Simulation summary

revPBE predicts that MgFeTe2 (P-4m2, tetragonal) (remark: not the ground state) has a total density of states (TDOS) at EF of 1.227 states/eV per atom, an average Fermi velocity of 0.515 10⁵ m/s, a spin polarisation near the Fermi level of -100 %, a Voigt–Reuss–Hill shear modulus of 13.34 GPa, a polycrystalline Young's modulus (Hill) of 35.83 GPa and a single-crystal elastic constant C11 of 60.73 GPa.
AM05 gives Mn6AuGaC2 (P4/mmm, tetragonal) a total density of states (TDOS) at EF of 0.620 states/eV per atom, a spin polarisation near the Fermi level of -56.28 % and a maximum site-projected spin moment of 2.941 μ_B.
GGA-PBEsol gives Ta5Nb (P2/m, monoclinic) (+1.2% uniaxial strain along [001]) a total density of states (TDOS) at EF of 1.264 states/eV per atom, a strain-induced change in total energy of 1.446 meV atom⁻¹ and a uniaxial stress (+ tensile, − compressive) of 2.169 GPa.
GGA-PBEsol gives TiCoCu2 (P4mm) (+1.5% biaxial strain in the (001) plane, other dimensions held) a total density of states (TDOS) at EF of 0.485 states/eV per atom, an average Fermi velocity of 3.373 10⁵ m/s, a strain-induced change in total energy of 6.210 meV atom⁻¹ and a mean in-plane stress σ∥ (positive = tensile) of 5.585 GPa.
rev-vdW-DF2 predicts that AgCuAl2 (P2/m, monoclinic) (+1.2% biaxial strain in the (001) plane) has a total density of states (TDOS) at EF of 0.316 states/eV per atom, an average Fermi velocity of 9.125 10⁵ m/s, a strain-induced change in total energy of 1.705 meV atom⁻¹ and a mean in-plane stress σ∥ (positive = tensile) of 1.249 GPa.
GGA-PBEsol predicts that Fe3NiC (Pm-3m, cubic) (remark: doubtful) has a total density of states (TDOS) at EF of 0.894 states/eV per atom and a spin polarisation near the Fermi level of -77.42 %.
PBEsol+D3 gives Au2ZnSnTe4 (I-42m, tetragonal) (+3.38% shear strain between [110] and [001]) a total density of states (TDOS) at EF of 0.215 states/eV per atom.
GGA-PBEsol gives Co4FePt3 (I4/mmm, tetragonal) a total density of states (TDOS) at EF of 1.150 states/eV per atom and a maximum site-projected spin moment of 2.888 μ_B.
LDA (VWN) predicts that Ti2CN (P4/mmm, tetragonal) (+2% biaxial strain in the (001) plane) has a total density of states (TDOS) at EF of 0.334 states/eV per atom and an average Fermi velocity of 5.807 10⁵ m/s.
DFT-LDA gives SnSeTe (P3m1, trigonal) (at 2 GPa) a total density of states (TDOS) at EF of 0.500 states/eV per atom and an average Fermi velocity of 8.013 10⁵ m/s.
GGA-PBE gives VWC2 (P-6m2, hexagonal) a total density of states (TDOS) at EF of 0.531 states/eV per atom and an average Fermi velocity of 4.725 10⁵ m/s.
GGA-PBEsol gives Ti5CN4 (I4/m) a total density of states (TDOS) at EF of 0.376 states/eV per atom.
GGA-PBE gives WTiO4 (Cmmm, orthorhombic) a total density of states (TDOS) at EF of 0.632 states/eV per atom, a Voigt–Reuss–Hill shear modulus of 109.7 GPa and a polycrystalline Young's modulus (Hill) of 284.5 GPa.
GGA-PBEsol gives WTaGeSi3 (P4mm, tetragonal) a total density of states (TDOS) at EF of 0.223 states/eV per atom.
DFT-LDA predicts that VB (Fm-3m) has a total density of states (TDOS) at EF of 0.263 states/eV per atom and an average Fermi velocity of 4.438 10⁵ m/s.
r²SCAN gives FeBN2 (P-6m2, hexagonal) a total density of states (TDOS) at EF of 0.344 states/eV per atom and an average Fermi velocity of 3.855 10⁵ m/s.
DFT-LDA gives PbRu2SnO6 (P4/mmm, tetragonal) (remark: doubtful) a total density of states (TDOS) at EF of 1.112 states/eV per atom and a maximum site-projected spin moment of 0.001 μ_B.
GFN1-xTB (tight binding) predicts that Si2CGe (R3m, rhombohedral) (-3% uniaxial strain along [0001]) has a total density of states (TDOS) at EF of 0.088 states/eV per atom, a strain-induced change in total energy of 10.57 meV atom⁻¹ and a uniaxial stress (+ tensile, − compressive) of -6.863 GPa.
DFT-LDA predicts that NbTaC2 (R-3m, rhombohedral) has a total density of states (TDOS) at EF of 0.344 states/eV per atom and an average Fermi velocity of 8.112 10⁵ m/s.
GGA-PBE predicts that MnTe (manganese telluride) (P63/mmc, hexagonal) (at 4 GPa) has a total density of states (TDOS) at EF of 0.914 states/eV per atom, an average Fermi velocity of 3.738 10⁵ m/s, a spin polarisation near the Fermi level of -31.99 % and a maximum site-projected spin moment of 3.509 μ_B. In experiments on MnTe (NiAs type, P63/mmc) at ambient pressure, the ordered moment is 5 μB (for Mn).
GFN1-xTB (tight binding) gives Ge3C (R3m, rhombohedral) a total density of states (TDOS) at EF of 0.112 states/eV per atom.
GGA-PBEsol predicts that FeCoNi (I4mm, tetragonal) has a total density of states (TDOS) at EF of 1.254 states/eV per atom, an average Fermi velocity of 2.442 10⁵ m/s, a spin polarisation near the Fermi level of -72.39 % and a maximum site-projected spin moment of 2.618 μ_B.
r²SCAN predicts that tetragonal BaNi2As2 (I4/mmm) has a total density of states (TDOS) at EF of 0.700 states/eV per atom.
GGA-PBEsol predicts that NbMnCoIn (F-43m, cubic) (on the lattice of NbMnCoAl) has a total density of states (TDOS) at EF of 0.165 states/eV per atom and an average Fermi velocity of 1.765 10⁵ m/s.
GGA-PBEsol gives Ca2TaTiO6 (Fm-3m, cubic) (on the lattice of Sr2TaTiO6) a total density of states (TDOS) at EF of 0.215 states/eV per atom.
r²SCAN gives MnWCoNi (Fmmm, orthorhombic) (+1.5% biaxial strain in the (001) plane) a total density of states (TDOS) at EF of 1.054 states/eV per atom, a strain-induced change in total energy of 9.597 meV atom⁻¹ and a mean in-plane stress σ∥ (positive = tensile) of 8.708 GPa.
GGA-PBEsol predicts that α-aluminum has a total density of states (TDOS) at EF of 0.415 states/eV per atom and an average Fermi velocity of 14.28 10⁵ m/s.
GGA-PBEsol gives face-centered cubic niobium a total density of states (TDOS) at EF of 1.463 states/eV per atom and an average Fermi velocity of 5.256 10⁵ m/s.
rev-vdW-DF2 gives MoP (molybdenum phosphide) (P63/mmc, hexagonal) a total density of states (TDOS) at EF of 0.453 states/eV per atom and an average Fermi velocity of 5.780 10⁵ m/s.
r2SCAN+rVV10 predicts that In2TeS (R-3m, rhombohedral) has a total density of states (TDOS) at EF of 0.502 states/eV per atom and an average Fermi velocity of 7.792 10⁵ m/s.
r²SCAN predicts that MnPdAgIn (F-43m, cubic) has a total density of states (TDOS) at EF of 0.343 states/eV per atom, an average Fermi velocity of 9.309 10⁵ m/s, a spin polarisation near the Fermi level of -15.53 % and a maximum site-projected spin moment of 4.272 μ_B.
GGA-PBEsol gives PtNi4Zn5 (C2/m) a total density of states (TDOS) at EF of 0.261 states/eV per atom.